Computed values

With r2SCAN on HSE06 geometries, we obtain for a pair made of P replacing C and a C-site vacancy in 4H-carborundum (P6_3mc) (4H polytype, charge +2, spin 1/2, on the quasi-cubic site of C and the quasi-cubic site of C, about C1 symmetry, nucleus: C with 4 Si at 1.87 to 1.89 Å, 4.96 Å from the atom with the most spin, mean of 2 alike) a spin density integrated over the atom's Voronoi cell of 0.031 electrons. Calculations on AsH3 on trimethylsilylated α-cristobalite SiO2(101) (2.4 OSiMe3 and 2.4 OH per nm²) (0.61 intact molecules per nm²) with r2SCAN+rVV10 (remark: one of several forms of this termination) yield a minimum non-bonding separation of adsorbate As from surface H of 2.78 Å and a largest change in As–H bond distance upon adsorption of -0.004 Å.